Calculated properties

Within GGA-PBEsol, MgHg3SeTe2S (space group Pm) is found to have a bulk modulus of 43 GPa. Within PET-MAD-S 1.6 (machine-learned potential), Zr7NbPd2 (space group Amm2, no. 38) is found to have a bulk modulus of 93 GPa. In2B4As3Bi3 (space group P3m1, no. 156) was studied in PET-OMAD-S (machine-learned potential), where its bulk modulus equals 67 GPa. Within LDA, In3PSb2 (space group Imm2, no. 44) is found to have a bulk modulus of 53 GPa. Within PET-OMat-S (machine-learned potential), ZrPd6In (space group P4/mmm, no. 123) is found to have a bulk modulus of 151 GPa. SrZn2P2 (space group I4/mmm, no. 139) was studied in PET-OMat-S (machine-learned potential), where its bulk modulus equals 55 GPa. Ni2Ir (space group P-6m2, no. 187) was studied in PET-OMat-S (machine-learned potential), where its bulk modulus equals 234 GPa. Within PET-OMAD-S (machine-learned potential), Ga2AlP2As (space group I-4m2, no. 119) is found to have a bulk modulus of 75 GPa. AgScGeS4 (space group I-4) was studied in PET-OMAD-S (machine-learned potential), where its bulk modulus equals 28 GPa. Within MACE-MPA-0 (machine-learned potential), Ta3Mn2Fe (space group P4/mmm, no. 123) is found to have a bulk modulus of 246 GPa. Within GGA-PBEsol, NaZnSb (space group F-43m) is found to have a bulk modulus of 38 GPa. ordered KMg0.5Cd0.5P (space group P-4m2, no. 115) was studied in PET-OMAD-S (machine-learned potential), where its bulk modulus equals 31 GPa. Within PET-OMat-S (machine-learned potential), BeHg2ZnTe4 (space group R3m, no. 160) is found to have a bulk modulus of 39 GPa. CsVTeSe2 (space group P-1) was studied in MACE-MPA-0 (machine-learned potential), where its bulk modulus equals 11 GPa. Within GGA-PBEsol, BeZn4SeTe4 (space group Imm2, no. 44) is found to have a bulk modulus of 55 GPa. Within HSE, LaScP2 (space group P4/mmm, no. 123) is found to have a bulk modulus of 84 GPa.